Simulation summary

crystal; symmetry; system; method; result
W2MoS3Se3; -; sheet, -1.2% uniaxial strain in its plane, at right angles to a shortest lattice vector; DFT (PBEsol); "strain energy per atom 1.969 meV per atom; uniaxial stress as force per unit width (positive for tension) -1.632 N/m"
BeO; F-43m; -0.8% biaxial strain in the (111) plane; WC; "strain energy per atom 1.608 meV per atom; mean in-plane stress (negative in compression) -4.566 GPa"
Cd2Hg2ZnTe5; R3m; +1.5% equibiaxial strain in (0001), other strain components zero; DFT (PBEsol); "strain energy per atom 4.521 meV per atom; mean in-plane stress (negative in compression) 1.333 GPa"
ordered Ga0.5Al1.5O3; Cm; +1.5% equibiaxial strain in (001), other strain components zero; PET-MAD-S 1.6 (machine-learned potential); "strain energy per atom 5.978 meV per atom; mean in-plane stress (negative in compression) 6.402 GPa"